Compound, Functional, Remark, per-path rate constant for interlayer exchange down the step at 25 °C [s⁻¹], per-path rate constant for interlayer exchange down the step at 100 °C [s⁻¹], per-path rate constant for interlayer exchange down the step at 250 °C [s⁻¹], per-path rate constant for interlayer exchange down the step at 400 °C [s⁻¹]
lone Sn adatom at a step of Cu(100) whose edge runs along a close-packed row, transition-state theory on PBEsol with r2SCAN+rVV10's prefactor, "the same calculation in r2SCAN+rVV10 missed its lab check on barriers; the prefactor is assumed, and may be tenfold off", 19000, 810000, 5.7e+07, 6.1e+08
single Al adatom at a B-type step on Al(111) with Ge in every other edge site, transition-state theory on RPBE with r2SCAN+rVV10's prefactor, "the same calculation in r2SCAN+rVV10 missed its lab check on barriers; the adatom is metastable, as it's lower once it enters or rearranges the surface; the added element's arrangement is assumed; the prefactor is assumed, and may be tenfold off; only a scale, as the barrier is under 3 kT", 2.3e+12, 2.6e+12, 3e+12, 3.2e+12
lone Co adatom at a step of Ir(100) whose edge runs along a close-packed row, transition-state theory on RPBE with r2SCAN+rVV10's prefactor, "the same calculation in r2SCAN+rVV10 missed its lab check on barriers; the prefactor is assumed, and may be tenfold off", 5.8e-12, 3.8e-07, 0.12, 130
"single zirconium adatom at an A-type step, with its square microfacet, on Os(0001)", transition-state theory on r2SCAN+rVV10, "this method missed its lab check on barriers; the program warned about an electronic state; the prefactor is assumed, and may be tenfold off", 1.8e-05, 0.051, 430, 65000